[BLYP] MgHgTe2 in R3m: volume = 38.3 Å³ per atom